First-principles data

Crystal & Space group & System & Functional & Remark & Result \\
\hline
InGaO$_{3}$ & R3c, No. 161 & (10-10) in-plane biaxial strain of +2% & DFT (PBEsol) & doubtful & hole mass (harmonic mean over directions) 1.458 m_e \\
BaSrZr$_{2}$O$_{6}$ & P4/mmm, No. 123 & P = 8 GPa & DFT (PBE) & doubtful & hole mass (harmonic mean over directions) 1.218 m_e \\
MgSn$_{5}$O$_{6}$ & P4mm, No. 99 & (001) in-plane biaxial strain of +1.5% & r²SCAN+rVV10 & - & hole mass (harmonic mean over directions) 1.417 m_e \\
SnGeSi2O8 & Imm2 & -2% biaxial strain in the (001) plane & DFT (PBEsol) & - & hole mass (harmonic mean over directions) 1.242 m_e; energy relative to the unstrained cell 10.11 meV/atom; mean in-plane stress, positive in tension -8.558 GPa \\
ZrPtS$_{4}$ & P2/m, No. 10 & +1.5% (100) biaxial strain, out-of-plane dimension fixed & rev-vdW-DF2 & - & hole mass (harmonic mean over directions) 0.605 m_e; energy relative to the unstrained cell 3.983 meV/atom; mean in-plane stress, positive in tension 2.171 GPa \\
zircon-type calcium chromate & - & (001) in-plane biaxial strain of -0.75% & revPBE & doubtful & hole mass (harmonic mean over directions) 5.091 m_e \\
Cd$_{2}$ZnS$_{3}$ & I-4m2, No. 119 & +3% [100] uniaxial strain, lateral dimensions fixed & DFT (PBEsol) & - & hole mass (harmonic mean over directions) 0.306 m_e; energy relative to the unstrained cell 5.629 meV/atom; uniaxial stress, positive in tension 2.888 GPa \\
ordered Ga$_{1.5}$Al$_{0.5}$O$_{3}$ & Cm, No. 8 & (001) in-plane biaxial strain of -0.5% & DFT (PBEsol) & - & hole mass (harmonic mean over directions) 3.073 m_e; energy relative to the unstrained cell 0.630 meV/atom; mean in-plane stress, positive in tension -1.653 GPa \\
Cu$_{2}$AlGaO$_{4}$ & P-3m1, No. 164 & (0001) in-plane biaxial strain of -1% & WC & doubtful & hole mass (harmonic mean over directions) 3.577 m_e \\
MgZn3S2Se2 & P3m1 & at 8 GPa & DFT (PBEsol) & - & hole mass (harmonic mean over directions) 0.355 m_e \\
ordered Sn$_{0.5}$Si$_{0.5}$O$_{2}$ & P2, No. 3 & - & MS2 & doubtful & hole mass (harmonic mean over directions) 3.323 m_e \\
Mg$_{3}$CdZn$_{2}$Se$_{6}$ & P3m1, No. 156 & - & DFT (PBE) & - & hole mass (harmonic mean over directions) 0.452 m_e; shear modulus (Hill average) 18.17 GPa; Young's modulus (Hill average) 48.40 GPa; elastic constant C11 76.81 GPa; elastic constant C12 35.18 GPa \\
HfSiC$_{2}$ & P6$_{3}$mc, No. 186 & - & DFT (PBEsol) & - & hole mass (harmonic mean over directions) 0.389 m_e \\
Mg$_{4}$SiGe$_{3}$N$_{8}$ & P1, No. 1 & - & mBJ & doubtful & hole mass (harmonic mean over directions) 2.788 m_e \\
HfGeO$_{4}$ (hafnium germanate) & P2/c, No. 13 & - & DFT (PBEsol) & doubtful & hole mass (harmonic mean over directions) 1.691 m_e \\
MgAg2SiS4 & I-4 & - & PBE+D3(BJ) & - & hole mass (harmonic mean over directions) 1.123 m_e \\
In$_{2}$Ga$_{2}$AlN$_{5}$ & R3m, No. 160 & uniaxially strained by +3% along [11-20] & DFT-LDA & doubtful & hole mass (harmonic mean over directions) 0.747 m_e \\
Ga$_{2}$Al$_{5}$As$_{5}$Sb$_{2}$ & R3m, No. 160 & - & DFT-LDA & - & hole mass (harmonic mean over directions) 0.177 m_e \\
NaCuO & I4/mmm & -1.5% biaxial strain in the (100) plane & PBEsol+U & doubtful & hole mass (harmonic mean over directions) 5.138 m_e \\
ScGaAl$_{2}$O$_{6}$ & R3, No. 146 & +1.5% [0001] uniaxial strain, lateral dimensions fixed & DFT (PBEsol) & doubtful & hole mass (harmonic mean over directions) 3.876 m_e \\
SnGe$_{7}$S$_{2}$Se$_{6}$ & Pm, No. 6 & +1.6% (001) biaxial strain, out-of-plane dimension fixed & rev-vdW-DF2 & - & hole mass (harmonic mean over directions) 0.603 m_e; energy relative to the unstrained cell 3.168 meV/atom; mean in-plane stress, positive in tension 1.405 GPa \\
TiSiO$_{4}$ (titanium orthosilicate) & P2, No. 3 & - & DFT (PBEsol) & doubtful & hole mass (harmonic mean over directions) 2.259 m_e \\
cubic potassium niobate & - & -2.4% [111] uniaxial strain, lateral dimensions fixed & DFT (PBE) & doubtful & hole mass (harmonic mean over directions) 1.485 m_e \\
In2SeS & P-3m1 & - & LDA (VWN) & - & hole mass (harmonic mean over directions) 0.118 m_e \\